Calculated properties

| formula | system | theory | remark | result |
|---|---|---|---|---|
| amorphous InZnO_x (In/Zn = 1/2) | O atom (bonded to 4 Zn; 3.23 Å from the defect) at an O vacancy (charge +2; the missing O was bonded to 4 Zn; nearest metals Zn at 2.0 Å, Zn at 2.1 Å, Zn at 2.3 Å, Zn at 2.5 Å and Zn at 3.5 Å) | r2SCAN | such values missed their lab check; a learned potential made the glass; includes a lasting rearrangement of the glass | nuclear quadrupole coupling constant C_Q of ¹⁷O -1.68 MHz; asymmetry parameter of the nuclear quadrupole interaction 0.37 |
| amorphous GaZnO_x (Ga/Zn = 2/1) | O atom (bonded to 3 Ga at 1.88 to 1.93 Å), melt-quench model no. 7, without defects | r2SCAN | such values missed their lab check; a learned potential made the glass | nuclear quadrupole coupling constant C_Q of ¹⁷O 5.45 MHz; asymmetry parameter of the nuclear quadrupole interaction 0.33 |
| amorphous In-Ga-Zn oxide (In:Ga:Zn = 2:3:1) | O atom (bonded to 2 In and 1 Ga; to 3 In and 1 Ga without the defect; 2.95 Å from the defect) at interstitial H (charge +1; as a hydroxyl; nearest metals Ga at 2.4 Å, Ga at 2.5 Å, In at 2.7 Å, Ga at 2.9 Å and Ga at 3.0 Å) | HSE06 on r2SCAN geometries | such values missed their lab check; a learned potential made the glass | nuclear quadrupole coupling constant C_Q of ¹⁷O 3.46 MHz |
| amorphous InGaO_x (In/Ga = 2/1) | O atom (bonded to 2 In and 1 Ga at 1.82 to 2.06 Å), melt-quench model no. 7, without defects | HSE06 on r2SCAN geometries | such values missed their lab check; a learned potential made the glass | nuclear quadrupole coupling constant C_Q of ¹⁷O 5.01 MHz |
| amorphous In-Ga-Zn oxide (In:Ga:Zn = 2:1:3) | O atom (bonded to 1 In and 2 Zn; 3.29 Å from the defect) at interstitial H (charge -1; as a hydroxyl; nearest metals Zn at 2.5 Å, Ga at 2.7 Å, Zn at 2.7 Å, In at 2.9 Å and In at 2.9 Å) | HSE06 on r2SCAN geometries | such values missed their lab check; a learned potential made the glass; it may ionize in a larger cell; metals trap two of the electrons, and in HSE06 such forms are almost never as stable as charge +1; includes a lasting rearrangement of the glass | nuclear quadrupole coupling constant C_Q of ¹⁷O 3.45 MHz |
| a-In–Ga–Zn–O with cation ratio In:Ga:Zn = 3:1:1 | O atom (bonded to 2 In and 1 Ga; 3.88 Å from the defect) at interstitial H (charge -1; as a hydroxyl; nearest metals In at 2.6 Å, Zn at 2.8 Å, In at 2.8 Å, In at 2.9 Å and In at 3.0 Å) | HSE06 on r2SCAN geometries | such values missed their lab check; a learned potential made the glass; it may ionize in a larger cell; metals trap two of the electrons, and in HSE06 such forms are almost never as stable as charge +1; includes a lasting rearrangement of the glass | nuclear quadrupole coupling constant C_Q of ¹⁷O 5.42 MHz |
| amorphous InGaO_x (In/Ga = 1/1) | O atom (bonded to 3 In and 1 Ga at 1.88 to 2.36 Å) (the higher in coupling of 2 such), melt-quench model no. 7, without defects | HSE06 on r2SCAN geometries | such values missed their lab check; a learned potential made the glass | nuclear quadrupole coupling constant C_Q of ¹⁷O 4.04 MHz |
| a-InGaZnO4 cooled at a rate of 3 × 10¹² K/s | O atom (bonded to 2 In and 1 Zn; 2.63 Å from the defect) at an O vacancy with one H 2.3 Å away (charge -1; as H on metal; the missing O was bonded to 2 In and 1 Ga; the metals nearest to the vacant site are Ga at 1.4 Å, In at 1.8 Å, In at 2.2 Å, Ga at 3.3 Å and Zn at 3.5 Å) | HSE06 on r2SCAN geometries | such values missed their lab check; a learned potential made the glass; metals trap two of the electrons, and in HSE06 such forms are almost never as stable as charge +1 | nuclear quadrupole coupling constant C_Q of ¹⁷O 4.99 MHz |
| a-In–Ga–Zn–O with cation ratio In:Ga:Zn = 1:3:6 | O atom (bonded to 1 Ga and 3 Zn; 2.52 Å from the defect) at an O vacancy with one H 4.2 Å away (charge -1; as H on metal; the missing O was bonded to 1 Ga and 3 Zn; the metals nearest to the vacant site are Zn at 1.4 Å, Zn at 1.4 Å, Zn at 1.6 Å, Zn at 3.4 Å and Zn at 3.4 Å) | LAK on r2SCAN geometries | such values missed their lab check; a learned potential made the glass; metals trap two of the electrons, and in HSE06 such forms are almost never as stable as charge +1; the sign means little, as η is near 1 | nuclear quadrupole coupling constant C_Q of ¹⁷O 3.15 MHz |
| a-In–Ga–Zn–O with cation ratio In:Ga:Zn = 3:2:1 | O atom (bonded to 1 In and 2 Ga; 2.97 Å from the defect) at an O vacancy holding one H (charge -1; as H on metal; the missing O was bonded to 1 In, 1 Ga and 1 Zn; nearest metals In at 1.7 Å, Ga at 1.8 Å, Ga at 2.7 Å, Ga at 3.1 Å and In at 3.7 Å) | HSE06 on r2SCAN geometries | such values missed their lab check; a learned potential made the glass; metals trap two of the electrons, and in HSE06 such forms are almost never as stable as charge +1; includes a lasting rearrangement of the glass | nuclear quadrupole coupling constant C_Q of ¹⁷O 5.40 MHz |
| amorphous GaZnO_x (Ga/Zn = 1/1) | O atom (bonded to 2 Ga and 1 Zn; 2.94 Å from the defect) at an O vacancy with one H 2.4 Å away (charge -1; as H on metal; the missing O was bonded to 1 Ga and 2 Zn; the metals nearest to the vacant site are Ga at 1.4 Å, Zn at 1.6 Å, Zn at 1.7 Å, Ga at 3.3 Å and Ga at 3.4 Å) | HSE06 on r2SCAN geometries | such values missed their lab check; a learned potential made the glass; metals trap two of the electrons; the sign means little, as η is near 1 | nuclear quadrupole coupling constant C_Q of ¹⁷O -4.07 MHz |
| a-In–Ga–Zn–O with cation ratio In:Ga:Zn = 3:1:2 | O atom (bonded to 3 In and 1 Zn; 2.38 Å from the defect) at an O vacancy (charge 0; the missing O was bonded to 2 In, 1 Ga and 1 Zn; nearest metals In at 1.7 Å, Ga at 1.8 Å, In at 2.7 Å, Zn at 2.7 Å and Ga at 3.6 Å) | HSE06 on r2SCAN geometries | such values missed their lab check; a learned potential made the glass; the sign means little, as η is near 1 | nuclear quadrupole coupling constant C_Q of ¹⁷O -1.35 MHz |